First-principles data

Task: estimate the SOGGA result for Mg2Cu5Ga4 (space group Fmmm).
Answer: D(E) averaged from about 0.4 eV below to about 0.4 eV above EF 0.273 states/eV per atom